crystal & symmetry & system & method & remark & result \\
\hline
diamond (C) & - & F$_\text{C}$ defect, charge -2, spin 1/2, about Cs symmetry, nucleus: C with 3 C at 1.46 to 1.48 Å, with the most spin & DD-PBE0 on HSE06 geometries & - & ¹³C isotropic hyperfine parameter a$_{iso}$ 154 MHz; ¹³C anisotropic hyperfine parameter b (A∥ = a + 2b) 65.2 MHz; atomic spin population (Voronoi partitioning) 0.542 electrons \\
indium zinc oxide (amorphous, 2 In per 1 Zn) & - & In atom (neighbours O at 2.12, 2.14, 2.16 and 2.17 Å; nearest metal In at 3.04 Å; 4.9 Å from the defect) with the most spin in its sphere at an O vacancy holding one H (charge 0; as H on metal; the missing O was bonded to 4 In; nearest metals In at 2.0 Å, In at 2.2 Å, In at 2.2 Å, In at 2.7 Å and Zn at 3.6 Å) & r²SCAN & not checked against measurements; a learned potential made the glass; it may ionize in a larger cell; this method's Ga and In couplings were 30 to 70% too small in two measured radicals; the isotropic part lacks core polarization; this form is never the stable one in HSE06 & ¹¹⁵In hyperfine tensor average (A$_{xx}$ + A$_{yy}$ + A$_{zz}$)/3 2027 MHz; A$_{min}$(¹¹⁵In) (hyperfine principal value of smallest magnitude) 1974 MHz; second-strongest principal hyperfine coupling to the indium-115 nucleus 1974 MHz; ¹¹⁵In HFCC (largest-magnitude principal component) 2134 MHz \\
4H-SiC & P6$_3$mc, #186 & Ag$_\text{Si}$ defect, hexagonal Si site, spin moment 1 μB in charge state -2 and 0 μB in charge state -3, metastable in charge state -3 & HSE06 & such values missed their lab check & Franck–Condon relaxation energy in charge state -2 after a vertical transition from charge state -3 0.26 eV; Huang–Rhys factor on the q = -2 potential energy surface, starting from the q = -3 structure 3.5; ħΩ (charge -2, -2/-3 configuration coordinate) 63 meV; Franck–Condon relaxation energy in charge state -3 after a vertical transition from charge state -2 0.27 eV; Huang–Rhys factor on the q = -3 potential energy surface, starting from the q = -2 structure 3.5; ħΩ (charge -3, -2/-3 configuration coordinate) 66 meV \\
indium gallium oxide (amorphous, 1 In per 1 Ga) & - & In atom (bonded to 6 O at 2.07 to 2.45 Å), quenched sample no. 2, free of defects & HSE06 on r2SCAN geometries & such values missed their lab check, which had only other elements; a learned potential made the glass & indium-115 quadrupolar coupling C_Q -245 MHz \\
W (110), bare & - & reaction SiMe3(NMe2) → C5H14NSi* + H* (by C-H scission; SiMe3(NMe2) = (dimethylamino)trimethylsilane), cell footprint 1.13 nm² & optB88-vdW//r2SCAN+rVV10 & r2SCAN+rVV10 missed its lab check on barriers & activation barrier relative to the adsorbed state 0.43 eV; energy of the transition state with respect to the separated reactants -0.70 eV \\
clean ($\bar{1}$11) face of ZrO$_2$ in the monoclinic phase & - & C atom (in C4F4; bonded to 2 C and F) of reacted hexafluorobutadiene (split into C4F4 (on O and Zr) and 2 × F (on Zr)), surface concentration Γ = 0.75 nm⁻² & PBEsol ΔSCF on r2SCAN+rVV10 geometries & its lab check passed, but had no case like this; other products may be lower & C 1s core ionization energy (relative to the vacuum level of the surface with no adsorbate, calibrated using one experimental peak) 292.38 eV \\
L1₁-ordered PtCu & - & relaxed using the r2SCAN functional & LAK + Boltzmann transport with a constant mean free path & the same calculation in r2SCAN missed its lab check; the mean Hall coefficient's sign depends on the scattering that is assumed; so anisotropic that a polycrystal's value can lie far from the mean & ordinary R$_H$ at 295 K (H ∥ a, low-field limit, negative if electron-like) -0.463 ×10⁻¹⁰ m³/C; R$_H$ (ordinary, B → 0, B ∥ c, T = 295 K, negative if electron-like) 0.658 ×10⁻¹⁰ m³/C; ordinary Hall coefficient R$_0$ in the weak-field limit at 295 K, averaged over directions (negative for electron-like carriers) -0.089 ×10⁻¹⁰ m³/C \\
Si$_4$O$_5$N$_2$-on-silicon system with (001) substrate orientation & - & Si atom (bonded to 1 H at 1.57 Å and 3 Si at 2.39 to 2.44 Å; bonded to the added H; 1.5 Å into the Si from the interface) at interstitial H (charge -1; 0.7 Å into the Si from the interface) in a stack & PBEsol ΔSCF on HSE06 geometries & atoms' shifts narrowly missed their lab check; one small model of the interface; the frozen core made Si's shifts 12% too large in test molecules & change in the same atom's Si 2p binding energy on introducing the defect -0.43 eV; initial-state term of ΔE$_B$(Si 2p) relative to the same atom in the defect-free model -0.54 eV; core-hole screening contribution to the Si 2p shift with respect to the same atom in the absence of the defect 0.11 eV \\
clean NiSi(010) (Pnma setting, b the shortest axis) & - & Si atom (in C3H9Si; bonded to 3 C, and to Si of the surface) of reacted SiMe3F (split into C3H9Si (on Si) and F (on Si)), surface concentration Γ = 0.89 nm⁻² & r2SCAN ΔSCF on r2SCAN+rVV10 geometries & its lab check passed, but had no case like this; the thin slab distorts; the surface is metastable, as it has a lower form; other products may be lower & silicon 2p3/2 electron binding energy below the Fermi level after calibration against a single experimental peak 99.45 eV; Si 2p3/2 chemical shift referenced to the substrate's own Si 2p3/2 line -0.12 eV; Si 2p3/2 CLS in the initial-state approximation, relative to the substrate peak -1.21 eV; Si 2p3/2 core-level shift from the substrate line (final-state part only) 1.09 eV \\
Al occupying an interfacial Si site in the coincidence-matched Si-terminated CoSi$_2$(111)/Ru(0001) heterostructure & - & 1 solute per 0.86 nm², 7:13 surface unit cell match, twist angle 5.2°, Ru strain 2% and 2% & r²SCAN & this method missed its lab check; an idealized interface, with no sites tried inside the Ru; the conductor would break within itself first & Rice-Wang ΔW$_{sep}$ per solute, solute retained on the cleaved CoSi$_2$ surface (< 0 embrittling) 0.31 eV; change in work of separation per unit area, solute on the CoSi$_2$ fracture surface 0.06 J m⁻² \\
[Co(C$_3$H$_5$NO$_2$S)(H$_2$O)$_3$](aq) & - & octahedral, quartet, ligand bound by 1 amine N, 1 carboxyl O and 1 thiol S; ligand, in any protonation state: L-cysteinate & B3LYP-D4/C-PCM with no outer waters & - & O–H distance for the bond involving the most positive hydrogen atom 0.970 Å; zero-point energy correction 424.4 kJ/mol; CN(Co) 6 \\
Si vacancy on Fe$_2$P-structured Pd$_2$Si(10$\bar{1}$1) with Pd termination & - & unreconstructed surface, lowest-energy termination & r²SCAN & not checked against measurements; the vibrations may not be converged with the k-points; a lower path may exist; a lower form of the defect may exist; the crystal distorts easily, so it may depend on the cell; may be far off, as the crystal is nearly unstable & jump attempt frequency along [010] in Vineyard's harmonic transition state theory 21 THz \\
HfO$_2$:Al (Pca2₁, 6.25% cation-site substitution, 1.56% of O sites vacant for charge balance) & - & biaxially strained (0%) (111) film, single Hf$_{30}$Al$_2$O$_{63}$ SQS, coherent polarization reversal through the tetragonal structure & LDA & the same calculation in r2SCAN+rVV10 missed its lab check; the tetragonal structure is distorted; real films switch at far lower fields & homogeneous-switching coercive field from the path's steepest slope, forward 12.3 MV/cm; backward intrinsic coercive field (maximum-slope estimate from the switching path) 7.8 MV/cm \\
gaseous SiF3(SMe) & - & name: trifluoro(methanethiolato)silane & binary-encounter-Bethe (BEB) theory on Hartree-Fock orbitals with an ωB97M-V threshold & not checked against measurements & electron-impact ionisation rate coefficient for Maxwellian electrons at kT = 2 eV 1.5e-16 m³/s; electron-impact ionisation rate coefficient for Maxwellian electrons at kT = 3 eV 1.3e-15 m³/s; electron-impact ionisation rate coefficient for Maxwellian electrons at kT = 5 eV 9.7e-15 m³/s; electron-impact ionisation rate coefficient for Maxwellian electrons at kT = 10 eV 5.8e-14 m³/s \\
ZrB$_2$ & P6/mmm, #191 & AlB$_2$ prototype, fully relaxed shear in the (10$\bar{1}$1)[$\bar{1}$2$\bar{1}$0] slip system & r²SCAN & - & Zr-B bond length (most elongated bond of this type) under a shear strain of 17.5% 2.790 Å; Zr-B bond length (most elongated bond of this type) under a shear strain of 21% 2.848 Å; Zr-B bond length (most elongated bond of this type) under a shear strain of 24.5% 2.908 Å; Zr-B bond length (most elongated bond of this type) under a shear strain of 26.9% 2.951 Å; Zr-B bond length (most elongated bond of this type) under a shear strain of 28% 3.000 Å; Zr-B bond length (most elongated bond of this type) under a shear strain of 28.9% 3.056 Å \\
SiI3N(C(CH3)(NCH3))(CH3) adsorbed on Si-terminated IrSi(011) (axes b < a < c) & - & - & rev-vdW-DF2 & a lower, chelated state may have been missed & ΔE$_{ZPE}$ upon adsorption 0.04 eV; Bader charge on the adsorbate (net) -0.13 e; ΔΦ$_{ads}$ at an area of 1.57 nm² per adsorbate -0.94 eV; upper end of the adsorbate's harmonic vibrational spectrum 3069 cm⁻¹ \\
amorphous InGaZnO4 & - & O atom (neighbours Zn at 1.87 Å (which has 4 O), In at 2.08 Å (5 O), In at 2.16 Å (6 O), Zn at 2.32 Å (4 O); 2.36 Å from the defect) at an O vacancy holding two H (charge +1; as two H on metals; the missing O was bonded to 2 In, 1 Ga and 1 Zn; nearest metals Ga at 2.1 Å, In at 2.2 Å, Zn at 2.3 Å, In at 2.5 Å and Zn at 3.2 Å) & LAK on r2SCAN geometries & a learned potential made the glass; the structure isn't a minimum in HSE06; this form is never the stable one in HSE06 & ¹⁷O isotropic hyperfine coupling constant -57.0 MHz; ¹⁷O hyperfine coupling A$_{xx}$ (smallest-magnitude principal value) -27.0 MHz; intermediate-magnitude principal value of the ¹⁷O hyperfine tensor -28.0 MHz; principal value of A(¹⁷O) with the largest magnitude -116 MHz \\
dehydrated amorphous SiO$_2$ with strained, exposed Si sites and 1.4 free OH/nm² & - & C atom (bonded to H, N and C; one of 2 alike) of intact adsorbed pyridine, surface concentration Γ = 0.69 nm⁻² & r2SCAN on r2SCAN+rVV10 geometries & one small patch, and a learned potential made the glass; the surface is metastable, as it has a lower form & atoms-in-molecules (AIM) charge on C in the ground state 0.41 e \\
aqueous cleavage of the Si-N bond of Si(SiH3)(NH2)2-NHSiH3 (a cluster model of silicon-rich nitride) by F⁻ & - & 3 additional explicit water molecules, 1 M etchant, associative mechanism & LC-ωPBE-D3(BJ)/SMD//B3LYP-D4 & this method missed its lab check; the change with temperature is unreliable; the vibrations don't confirm a saddle; ωB97M-V's Si-N barriers are far below those from measured etch rates & log10(k$_{Eyring}$/s⁻¹) per bond at 80 °C with 1 mol/L etchant -1.5 \\
single molybdenum atom on the (110) face of aluminum & - & - & transition-state theory on r2SCAN+rVV10 & this method missed its lab check on barriers; the adatom is metastable, as it's lower once it enters or rearranges the surface; the prefactor is assumed, and may be tenfold off; only a scale, as the barrier is under 3 kT & jump rate per path along the easiest diffusion direction at 250 °C 2.5e+11 s⁻¹; jump rate per path along the easiest diffusion direction at 400 °C 4.8e+11 s⁻¹ \\
bare Rh(111) & - & MoCl5 adsorbed, 0.99 nm² cell, gas at 10 Pa & transition-state theory on r2SCAN+rVV10 & r2SCAN+rVV10's magnetism here may be an artefact & log10(θ) at adsorption-desorption equilibrium for the intact molecule, 250 °C, reactions ignored 0.0 \\
Mg-substituted Pbca ZrO$_2$ (antipolar orthorhombic), Mg/(all cations) = 3.12%, compensating O vacancy site fraction = 1.56% & - & epitaxially strained to the (001) plane of the polar phase at 0% biaxial strain, in its own lowest-energy orientation, single Zr$_{31}$MgO$_{63}$ SQS & r2SCAN+rVV10 & - & average Bader charge of Mg 1.77 e; average Bader charge of Zr 2.69 e; average Bader charge of O -1.35 e \\
bixbyite In$_2$O$_3$ & Ia$\bar{3}$, #206 & Ti$_\text{In}$–V$_\text{In}$ center, charge -1, spin 1/2, on the In site with 6 O at a mean 2.18 Å and the In site with 6 O at a mean 2.19 Å, about C1 symmetry, nucleus: Ti with 6 O at 1.82 to 2.22 Å, part of the defect, 5.28 Å from the atom with the most spin & HSE06 & transition-metal guests' couplings missed their lab check; this charge is never the stable one & isotropic part of the ⁴⁷Ti hyperfine tensor 0.02 MHz; dipolar hyperfine constant T for ⁴⁷Ti (A∥ = a$_{iso}$ + 2T) -0.03 MHz \\
wurtzite AlN with Zn on 8.33% of the cation sites and Zr on 8.33% of the cation sites & - & stress-free, one quasi-random Al40Zn4Zr4N48 cell & r2SCAN+rVV10 & - & c-axis longitudinal acoustic velocity with piezoelectric stiffening 9.65 km/s \\
first transition state in the aqueous cleavage of the Si-As bond of SiH2(OH)-AsH2 (a cluster model of arsenic-doped silicon) by OH⁻ & - & 3 further explicit waters, etchant at 1 mol/L, associative path; at this point: Si-O forms and H transfer & B3LYP-D4/C-PCM & - & Si–As distance to the leaving group 2.377 Å; imag. freq. (abs. value) 81 cm⁻¹; bond-forming Si–O distance 2.681 Å; attack angle relative to the bond to the leaving group 78 ° \\
wz-Ga$_{0.75}$Sc$_{0.25}$N with a cation-site La concentration of 2.08% & - & σ = 0, Ga$_{35}$Sc$_{12}$LaN$_{48}$ SQS (one configuration), homogeneous P reversal, wurtzite → h-BN-like → inverted wurtzite & r2SCAN+rVV10 & not checked against measurements & polarization switching barrier 270.9 meV per formula unit; total energy change on polarization reversal with the dopant configuration frozen 7.5 meV per formula unit; P$_s$ along c (ΔP/2) 120.0 μC/cm² \\
β-Ga$_2$O$_3$ & - & Ga$_\text{i}$ defect, total magnetic moment 0 μB for q = +3 and 1 μB for q = +2 & HISS & one charge is never the lowest (negative U); such values missed their lab check & Franck–Condon relaxation energy in charge state +3 after a vertical transition from charge state +2 1.84 eV; Huang–Rhys factor on the q = +3 potential energy surface, starting from the q = +2 structure 47; ħΩ (charge +3, +3/+2 configuration coordinate) 36 meV; ħΩ (charge +2, +3/+2 configuration coordinate) 39 meV \\
pseudomorphic Ir on clean TiC(100) & - & - & r2SCAN+rVV10 & - & biaxial misfit strain relative to the film's own fcc (100) plane (tensile positive) 12.7 %; coherency strain relative to bcc (100) with the same volume per atom (tensile positive) 0.4 % \\
Ta$_2$C & P$\bar{3}$m1, #164 & H$_\text{i}$ defect, P_H$_2$ = 1 bar, solid solution only, compounds not considered & r²SCAN & not checked against measurements & log10 of the equilibrium concentration of dissolved H in atoms per host atom at 400 °C -2.4; log10 of the equilibrium concentration of dissolved H in atoms per host atom at 800 °C -2.8 \\
CO/TiN(111) (Ti-terminated, clean) & - & molecular adsorption, coverage 1.08 nm⁻² & r2SCAN+rVV10 & the slab's magnetism is unchecked; the slab's magnetism is probably much exaggerated & E$_{def}$,surf 0.25 eV; deformation energy of the adsorbate 1.91 eV; interaction energy of the deformed adsorbate and surface -5.51 eV; E$_{ads}$,nl (nonlocal dispersion part of the adsorption energy) -0.18 eV; ΔZPE_ads 0.06 eV; highest normal-mode wavenumber of the adsorbate in the harmonic approximation 1098 cm⁻¹ \\
wet-chemical scission of the zirconium silicate model compound Zr(OH)$_3$–OSi(OH)$_3$ at its Zr–O bond by aqueous H$_2$O$_2$ along a pathway that conserves the O–O bond & - & explicit solvation by 3 further H2O, 1 mol dm⁻³ etchant, mechanism in which the metal first coordinates the new ligand & PBE0-D3(BJ)/SMD//B3LYP-D4 & this method missed its lab check; includes the metal's uptake of water; the metal may hold too few waters; forms with a further bridge, which can be much lower, were left out & third-intermediate free energy relative to infinitely separated reactants (non-water ligand added to the metal, bond still intact, T = 25 °C) -10.3 kJ/mol; fourth transition-state free energy with respect to infinitely separated reactants (zirconium–oxygen bond cleavage, 25 °C) -0.6 kJ/mol; ΔG of the product complex vs. separated reactants (25 °C) -12.0 kJ/mol \\
fluorine-on-oxygen substitutional defect in amorphous indium-gallium-zinc oxide (In:Ga:Zn molar ratio of 2:3:1) & - & on a threefold-coordinated O site with Ga (1.84, 1.87 Å) and In (2.07 Å) neighbors in the pristine host & HSE06 (relaxed in HSE06) & a learned potential made the glass; not checked against measurements; one site in one model; the glass itself moved as HSE06 relaxed it & energy of the oxygen vacancy filling reaction with half a molecule of F$_2$ (defect charge 0 unfilled and +1 filled, Fermi level at the conduction band minimum, negative if favoured) -3.51 eV; energy of the oxygen vacancy filling reaction with half a molecule of F$_2$ (defect charge +2 unfilled and +1 filled, Fermi level at the conduction band minimum, negative if favoured) -5.21 eV \\